First-principles data

Within rev-vdW-DF2, CH2CHCH2* dissociation to CH2CHCH* + H* at the (111) surface of iridium (remark: this method missed its lab check) is found to have an intrinsic activation energy of the surface step, from the adsorbed reactant of 0.47 eV. Within optB88-vdW//rev-vdW-DF2, the Al-terminated Al3Ti(110) surface with adsorbed Al(CH3CH(CH2)CH3)Br (remark: the same calculation in rev-vdW-DF2 missed its lab check) is found to have an E_f (vs. Al(s), HBr(g), CH4(g), H2(g)) of -0.13 eV. Hf(OiPr)4 adsorbed on TiN(111), with a full layer of O in the places of the next N (coverage 0.68 per nm², intact) was studied in vdW-DF2 (remark: an idealized termination; at best metastable, as a reacted form is lower in r2SCAN+rVV10; a bond of the surface opens), where its shortest O-Ti bond length between adsorbate and surface equals 1.98 Å. Tricarbonyl(trimethylenemethane)ruthenium adsorbed on a full inhibitor layer of butylphosphonic acid (bound by BuPO3H2 + OH* → PC4H10O3* + H2O; 3.4 per nm²) on OH-terminated amorphous SiO2 (4.1 OH nm⁻²) (in-plane cell area 1.45 nm², pressure of the gas 10 Pa) was studied in transition-state theory on r2SCAN+rVV10 (remark: not checked against measurements; one patch of a glass that a learned potential made; the slab has a lower form; with estimated vibrations), where its log10 of the fractional coverage of physisorbed or chemisorbed intact molecules in equilibrium with the gas at 250 °C, not counting reactions equals -8.1. adsorbed AlH(CH3)I on Al/Sc-terminated Al3Sc(111) was studied in detailed balance with unit sticking on optB88-vdW//rev-vdW-DF2 (remark: the same calculation in rev-vdW-DF2 missed its lab check on binding energies; some starts fell apart, so it may be short-lived), where its log10(kd/s⁻¹) for desorption at 200 °C equals -2.3, its log10(kd/s⁻¹) for desorption at 300 °C equals 1.1 and its log10(kd/s⁻¹) for desorption at 400 °C equals 3.4. Within HSE06 (partly with r2SCAN force constants) + T-matrix and Boltzmann transport, an O substitutional in cubic diamond (C) (q = +1, 1 unpaired spin, defect density 1e20 cm⁻³, without phonon-carrier scattering) (remark: the same calculation in r2SCAN missed its lab check on dopants that give free carriers; leaves out scattering by the defect's spin or reorientation; from a small supercell, whose images affect the defect strongly) is found to have an average phonon-defect scattering rate at 4 THz due to the mass difference only of 0.0045 ns⁻¹, an average phonon-defect scattering rate at 6 THz due to the mass difference only of 0.024 ns⁻¹, an average phonon-defect scattering rate at 8 THz due to the mass difference only of 0.085 ns⁻¹, an average phonon-defect scattering rate at 12 THz due to the mass difference only of 0.60 ns⁻¹, an average phonon-defect scattering rate at 16 THz due to the mass difference only of 3.7 ns⁻¹ and an average phonon-defect scattering rate at 24 THz due to the mass difference only of 10 ns⁻¹. Interstitial Mg in zinc-blende GeSi (F-43m) (ordered model, charge +2) was studied in DFT (PBEsol), where its Mg self-force constant (same in all directions) equals 7.1 eV/Å². An O atom (bonded to 2 Si of the surface) of reacted N2O (split into N2 (with no bond to the surface) and O (on Si)) on Si(100)-(2×1) with the dangling bond of every dimer atom saturated by one H (coverage = 0.85/nm2) was studied in r2SCAN on r2SCAN+rVV10 geometries (remark: other products may be lower), where its initial-state Bader charge of O (no core hole) equals -1.63 e, its Bader charge on O in the core-hole state, including the charge of the hole equals -0.95 e and its gain in QTAIM electron population of the adsorbate due to the core hole (exaggerates the charge transfer) equals 0.31. Within hybrid DFT (HSE06), an N dangling bond bonded to two Si, close to the interface of Si2N2O on (001) Si (depth in a-Si2N2O = 4.7 Å, relative to interface 2) (remark: one site in one model; one charge is only metastable; this method missed its lab check) is found to have a (0/-1) charge transition level above the Si VBM of -0.33 eV, a thermodynamic transition level (0/-1), energy below the conduction band minimum of Si of 1.46 eV, a 0/-1 trap level above the valence band edge of amorphous Si2N2O of 1.29 eV and an energy from the 0/-1 transition level up to the amorphous Si2N2O CBM of 3.72 eV. A Ga monovacancy adjacent to F at the N position in wurtzite GaN (P63mc) (charge 0, spin 1/2, about C1 symmetry, nucleus: Ga with 4 N at 1.94 to 1.95 Å, 4.74 Å from the atom with the most spin) was studied in hybrid DFT (HSE06) (remark: rough, as it's sensitive to the k-mesh; the isotropic part lacks core polarization), where its ⁶⁹Ga principal hyperfine coupling constant (smallest in magnitude) equals 4.58 MHz, its ⁶⁹Ga A-tensor eigenvalue of intermediate magnitude equals 4.68 MHz and its largest-magnitude principal value of the ⁶⁹Ga hyperfine tensor equals 9.80 MHz. Within r2SCAN-D4//ωB97X-D3(BJ), the gas-phase dissociative ionization e⁻ + WOCl4(C2H4) → WCl4(C2H4) + O⁺ + 2 e⁻ (remark: not checked against measurements; a ground state's spin is unsure) is found to have a 0 K thermochemical threshold energy of 19.59 eV. The reaction Si-O + H2O → Si-OH + H-O of one molecule with one Si-O bond in Si32C16O48H32 model of organosilicate glass (SiCOH) in which one bridge in four is CH2 (for one 1.63 Å Si–O bond chosen for its low-energy transition state, attacked Si coordinated by 4 O, leaving O by 2 Si, Si–O–Si angle 134°) was studied in rev-vdW-DF2 on r2SCAN+rVV10 geometries (remark: the same calculation in r2SCAN+rVV10 missed its lab check on reaction energies; the glass is a bond-switching model), where its reaction energy ΔE referenced to the isolated molecule and the bare glass, negative if favorable equals 0.01 eV. Within r2SCAN ΔSCF on r2SCAN+rVV10 geometries, a C atom (in CO; bonded to O, and to 3 W of the surface) of the adsorbed product of the step Mo(CO)6 → Mo(CO)5* + CO* on bare W(110) (coverage 0.88 per nm²) (remark: not checked against measurements; the product may have lower forms) is found to have a C 1s core-level shift (work function of the adsorbate-free surface added) with respect to C bound to O and Mo in gaseous molybdenum hexacarbonyl of -3.84 eV, an initial-state part of the C 1s shift (relative to C bonded to O and Mo in gaseous hexacarbonylmolybdenum, after adding the adsorbate-free surface's work function) of -0.43 eV and a final-state (screening) part of the C 1s shift (relative to C bonded to O and Mo in gaseous hexacarbonylmolybdenum, after adding the adsorbate-free surface's work function) of -3.41 eV. Within BEEF-vdW on rev-vdW-DF2 geometries, an ordered monolayer of the thiol C11H24S (R-SH → RS* + H*, R = undecyl, H* on a surface anion) on bare (111)-oriented Cu2O surface (surface density 3.23 molecules per nm², 1 in each cell) (remark: this kind of calculation missed its lab check; such changes were mostly too negative; a non-stoichiometric surface may be more stable; includes a rearrangement of the surface) is found to have a Φ_coated − Φ_uncoated (step in E_vac at zero band bending) of -1.29 eV. an N vacancy near the interface of a Si3N4 layer on the polar faces of GaN (6.0 Å into the GaN from interface 2, the N face, (000-1), of GaN against Si3N4, total charge +2, reaction: H in the N vacancy → the vacancy + H on a nearby anion) was studied in DFT (r2SCAN) (remark: one path at one site in one model; not checked against measurements), where its activation energy of the forward reaction equals 2.28 eV. the gas-phase reaction e + AlFBr → AlF + Br⁺ + 2e was studied in B2GP-PLYP-D3(BJ)//ωB97X-D3(BJ) (remark: not checked against measurements), where its 0 K thermochemical threshold energy equals 13.91 eV.